{"compound": "amorphous In-Ga-Zn oxide (In:Ga:Zn = 5:1:6)", "system": "Zn atom (bonded to 5 O at 1.96 to 2.27 Å), defect-free, quenched sample 1", "method": "HSE06 on r²SCAN geometries", "remark": "such values missed their lab check; a learned potential made the glass; the sign means little, as η is near 1", "quadrupole coupling C_Q of ⁶⁷Zn [MHz]": -24.9}
{"compound": "amorphous InGaZnO4", "system": "Zn atom (bonded to 5 O; to 6 O without the defect; 2.90 Å from the defect) at interstitial H (charge -1; as H on metal; nearest metals Zn at 1.7 Å, In at 2.1 Å, Zn at 2.9 Å, Ga at 3.0 Å and In at 3.2 Å)", "method": "LAK on r²SCAN geometries", "remark": "such values missed their lab check; a learned potential made the glass; usually not the lowest form at this charge; includes a lasting rearrangement of the glass", "quadrupole coupling C_Q of ⁶⁷Zn [MHz]": 19.5}
{"compound": "amorphous In-Ga-Zn-O (In:Ga:Zn = 10:1:1)", "system": "Zn atom (bonded to 4 O at 1.92 to 2.06 Å), undefected host, quenched structure no. 2", "method": "r²SCAN with semicore states", "remark": "such values missed their lab check; a learned potential made the glass", "quadrupole coupling C_Q of ⁶⁷Zn [MHz]": 21.6}
{"compound": "amorphous In-Ga-Zn-O (In:Ga:Zn = 1:3:2)", "system": "Zn atom (bonded to 4 O at 1.90 to 2.17 Å), undefected host, quenched structure no. 7", "method": "LAK on r²SCAN geometries", "remark": "such values missed their lab check; a learned potential made the glass", "quadrupole coupling C_Q of ⁶⁷Zn [MHz]": -28.7}
{"compound": "amorphous In-Ga-Zn-O (In:Ga:Zn = 1:1:2)", "system": "Zn atom (bonded to 4 O; 2.52 Å from the defect) at interstitial H (charge -1; as H on metal; nearest metals Ga at 1.6 Å, Ga at 2.4 Å, In at 2.4 Å, Zn at 2.5 Å and Zn at 3.2 Å)", "method": "LAK on r²SCAN geometries", "remark": "such values missed their lab check; a learned potential made the glass; usually not the lowest form at this charge", "quadrupole coupling C_Q of ⁶⁷Zn [MHz]": -17.9}
{"compound": "amorphous In-Ga-Zn-O (In:Ga:Zn = 1:2:1)", "system": "Zn atom (bonded to 4 O; 3.97 Å from the defect) at interstitial H (charge -1; as H on metal; nearest metals Zn at 1.7 Å, In at 2.0 Å, In at 2.6 Å, Zn at 3.0 Å and Ga at 3.1 Å)", "method": "LAK on r²SCAN geometries", "remark": "such values missed their lab check; a learned potential made the glass; usually not the lowest form at this charge; the sign means little, as η is near 1", "quadrupole coupling C_Q of ⁶⁷Zn [MHz]": 18.4}
{"compound": "amorphous In-Ga-Zn-O (In:Ga:Zn = 4:2:3)", "system": "Zn atom (with a share of the trapped electrons; neighbours O at 1.93, 1.95 and 2.08 Å; nearest metal Ga at 2.53 Å; 1.68 Å from the defect) at an O vacancy (charge 0; the missing O was bonded to 1 In, 1 Ga and 1 Zn; nearest metals Ga at 1.6 Å, Zn at 1.7 Å, In at 2.3 Å, In at 3.0 Å and Zn at 3.1 Å)", "method": "r²SCAN", "remark": "such values missed their lab check; a learned potential made the glass", "quadrupole coupling C_Q of ⁶⁷Zn [MHz]": 16.2, "field-gradient asymmetry η": 0.24}
{"compound": "amorphous In-Ga-Zn-O (In:Ga:Zn = 1:1:4)", "system": "Zn atom (bonded to 4 O at 1.91 to 2.03 Å), undefected host, quenched structure no. 3", "method": "r²SCAN with semicore states", "remark": "such values missed their lab check; a learned potential made the glass", "quadrupole coupling C_Q of ⁶⁷Zn [MHz]": -21.6}